First-principles data

Formula	Space group	Method	Result
GdMoO<sub>4</sub>	I4<sub>1</sub>/amd	r2SCAN+U	electrons per atom (filled shells, O 2p) 4.8; band centre from the valence band top (filled shells, O 2p) -4.75 eV
CaCo<sub>2</sub>Ga	R-3m	r²SCAN	electrons per atom (filled shells, Co 3d) 7.9; band centre from the Fermi level (filled shells, Co 3d) -2.38 eV; electrons per atom (filled shells, Ga 4s) 1.4; band centre from the Fermi level (filled shells, Ga 4s) -7.08 eV; electrons per atom (filled shells, Ga 4p) 3.0; band centre from the Fermi level (filled shells, Ga 4p) -2.82 eV
La<sub>2</sub>Pd<sub>6</sub>AsP	Pmmn	r²SCAN	electrons per atom (filled shells, As 4s) 1.5; band centre from the Fermi level (filled shells, As 4s) -12.18 eV; electrons per atom (filled shells, As 4p) 3.7; band centre from the Fermi level (filled shells, As 4p) -4.07 eV; electrons per atom (filled shells, P 3p) 3.7; band centre from the Fermi level (filled shells, P 3p) -4.69 eV
Mn<sub>2</sub>NbTe<sub>3</sub>	P2<sub>1</sub>/m	r2SCAN+rVV10	electrons per atom (filled shells, Mn 3d) 5.6; band centre from the valence band top (filled shells, Mn 3d) -3.34 eV; electrons per atom (filled shells, Nb 4d) 4.3; band centre from the valence band top (filled shells, Nb 4d) -2.47 eV; electrons per atom (filled shells, Te 5s) 1.8; band centre from the valence band top (filled shells, Te 5s) -11.76 eV
Cs2MoCl6	Fm-3m	r2SCAN+U+rVV10	electrons per atom (filled shells, Cs 5p) 6.0; band centre from the valence band top (filled shells, Cs 5p) -6.35 eV; electrons per atom (filled shells, Mo 4d) 4.4; electrons per atom (filled shells, Cl 3p) 5.5; band centre from the valence band top (filled shells, Cl 3p) -1.99 eV
Hf<sub>4</sub>RhAu	P4/mmm	r²SCAN	electrons per atom (filled shells, Hf 5d) 3.0; band centre from the Fermi level (filled shells, Hf 5d) -1.89 eV; electrons per atom (filled shells, Rh 4d) 8.3; band centre from the Fermi level (filled shells, Rh 4d) -3.17 eV; electrons per atom (filled shells, Au 5d) 9.5; band centre from the Fermi level (filled shells, Au 5d) -5.31 eV
TaFeB	P-62m	r²SCAN	electrons per atom (filled shells, Ta 5d) 3.9; band centre from the Fermi level (filled shells, Ta 5d) -3.38 eV; electrons per atom (filled shells, Fe 3d) 6.8; band centre from the Fermi level (filled shells, Fe 3d) -2.51 eV; electrons per atom (filled shells, B 2p) 2.7; band centre from the Fermi level (filled shells, B 2p) -3.92 eV
Ir(SH)Se	P3m1	r2SCAN+rVV10	electrons per atom (filled shells, Ir 5d) 7.7; band centre from the valence band top (filled shells, Ir 5d) -2.57 eV; electrons per atom (filled shells, H 1s) 0.6; band centre from the valence band top (filled shells, H 1s) -6.33 eV; electrons per atom (filled shells, Se 4p) 4.4; band centre from the valence band top (filled shells, Se 4p) -2.95 eV
KSrHgBi	F-43m	r2SCAN+rVV10	electrons per atom (filled shells, K 3p) 6.0; band centre from the valence band top (filled shells, K 3p) -14.38 eV; electrons per atom (filled shells, Hg 5d) 10; band centre from the valence band top (filled shells, Hg 5d) -7.08 eV; electrons per atom (filled shells, Bi 6s) 1.8; band centre from the valence band top (filled shells, Bi 6s) -9.70 eV
Mg<sub>3</sub>WIr<sub>4</sub>	P4/mmm	r²SCAN	electrons per atom (filled shells, W 5d) 4.8; band centre from the Fermi level (filled shells, W 5d) -4.58 eV; electrons per atom (filled shells, Ir 5d) 8.3; band centre from the Fermi level (filled shells, Ir 5d) -3.52 eV
La<sub>2</sub>Pt<sub>9</sub>In	Cmmm	r²SCAN	electrons per atom (filled shells, La 5d) 2.0; band centre from the Fermi level (filled shells, La 5d) -3.27 eV; electrons per atom (filled shells, La 4f) 0.2; band centre from the Fermi level (filled shells, La 4f) -2.20 eV; electrons per atom (filled shells, Pt 5d) 9.0; band centre from the Fermi level (filled shells, Pt 5d) -3.21 eV
Ti2Pt2AlSb	I-42d	r²SCAN	electrons per atom (filled shells, Ti 3d) 2.8; band centre from the valence band top (filled shells, Ti 3d) -1.70 eV; electrons per atom (filled shells, Pt 5d) 8.9; band centre from the valence band top (filled shells, Pt 5d) -4.08 eV; electrons per atom (filled shells, Al 3p) 2.5; band centre from the valence band top (filled shells, Al 3p) -2.35 eV
TiRhPtCu	Pmmm	r²SCAN	electrons per atom (filled shells, Ti 3d) 2.8; band centre from the Fermi level (filled shells, Ti 3d) -3.30 eV; electrons per atom (filled shells, Rh 4d) 8.4; band centre from the Fermi level (filled shells, Rh 4d) -3.17 eV; electrons per atom (filled shells, Pt 5d) 9.0; band centre from the Fermi level (filled shells, Pt 5d) -4.31 eV
PdIrTe<sub>4</sub>	P2/m	r2SCAN+rVV10	electrons per atom (filled shells, Te 5p) 4.1; band centre from the Fermi level (filled shells, Te 5p) -3.41 eV
NaCeTi<sub>2</sub>O<sub>6</sub>	Pmn2<sub>1</sub>	r2SCAN+U	electrons per atom (filled shells, Ce 5d) 1.2; band centre from the valence band top (filled shells, Ce 5d) -4.84 eV; electrons per atom (filled shells, Ce 4f) 1.2; band centre from the valence band top (filled shells, Ce 4f) -0.41 eV; electrons per atom (filled shells, Ti 3d) 1.9; band centre from the valence band top (filled shells, Ti 3d) -5.16 eV
Fr4CmO4	C2/m	r2SCAN+rVV10	electrons per atom (filled shells, Cm 6d) 1.4; band centre from the valence band top (filled shells, Cm 6d) -2.45 eV; electrons per atom (filled shells, Cm 5f) 6.9; band centre from the valence band top (filled shells, Cm 5f) -1.77 eV; electrons per atom (filled shells, O 2p) 5.0; band centre from the valence band top (filled shells, O 2p) -1.88 eV
CuAuTe<sub>2</sub>	C2/m	r2SCAN+rVV10	electrons per atom (filled shells, Cu 3d) 9.7; band centre from the Fermi level (filled shells, Cu 3d) -3.18 eV; electrons per atom (filled shells, Au 5d) 9.6; band centre from the Fermi level (filled shells, Au 5d) -4.15 eV; electrons per atom (filled shells, Te 5s) 1.9; band centre from the Fermi level (filled shells, Te 5s) -11.75 eV
Ce5Ru19P12	P-62m	r²SCAN	electrons per atom (filled shells, Ce 5d) 2.5; band centre from the Fermi level (filled shells, Ce 5d) -2.90 eV; electrons per atom (filled shells, Ce 4f) 1.0; band centre from the Fermi level (filled shells, Ce 4f) -0.92 eV; electrons per atom (filled shells, Ru 4d) 7.4; band centre from the Fermi level (filled shells, Ru 4d) -2.69 eV
CsLiMnS2	I-4m2	r²SCAN	electrons per atom (filled shells, Cs 5p) 6.0; band centre from the valence band top (filled shells, Cs 5p) -8.47 eV; electrons per atom (filled shells, Mn 3d) 5.4; band centre from the valence band top (filled shells, Mn 3d) -2.35 eV; electrons per atom (filled shells, S 3p) 5.2; band centre from the valence band top (filled shells, S 3p) -2.32 eV
Zr2AuZn2	P4/mbm	r²SCAN	electrons per atom (filled shells, Zr 4d) 3.4; band centre from the Fermi level (filled shells, Zr 4d) -1.64 eV; electrons per atom (filled shells, Au 5d) 9.6; band centre from the Fermi level (filled shells, Au 5d) -4.85 eV; electrons per atom (filled shells, Zn 3d) 9.9; band centre from the Fermi level (filled shells, Zn 3d) -7.30 eV
Rh<sub>3</sub>Ir	I4/mmm	r²SCAN	electrons per atom (filled shells, Rh 4d) 8.1; band centre from the Fermi level (filled shells, Rh 4d) -3.24 eV; electrons per atom (filled shells, Ir 5d) 7.8; band centre from the Fermi level (filled shells, Ir 5d) -3.61 eV
VNi<sub>3</sub>Zn<sub>2</sub>	P4/mmm	r²SCAN	electrons per atom (filled shells, V 3d) 4.0; band centre from the Fermi level (filled shells, V 3d) -2.02 eV; electrons per atom (filled shells, Ni 3d) 9.0; band centre from the Fermi level (filled shells, Ni 3d) -2.07 eV; electrons per atom (filled shells, Zn 3d) 10; band centre from the Fermi level (filled shells, Zn 3d) -7.54 eV
Cs<sub>2</sub>TaNiSe<sub>4</sub>	C2/c	r2SCAN+rVV10	electrons per atom (filled shells, Cs 5p) 6.0; band centre from the valence band top (filled shells, Cs 5p) -8.76 eV; electrons per atom (filled shells, Ni 3d) 8.7; band centre from the valence band top (filled shells, Ni 3d) -1.75 eV; electrons per atom (filled shells, Ta 5d) 3.9; electrons per atom (filled shells, Se 4p) 4.7
MgIrSb	F-43m	r²SCAN	electrons per atom (filled shells, Ir 5d) 8.5; band centre from the Fermi level (filled shells, Ir 5d) -2.60 eV; electrons per atom (filled shells, Sb 5s) 1.7; band centre from the Fermi level (filled shells, Sb 5s) -10.15 eV; electrons per atom (filled shells, Sb 5p) 3.6; band centre from the Fermi level (filled shells, Sb 5p) -4.00 eV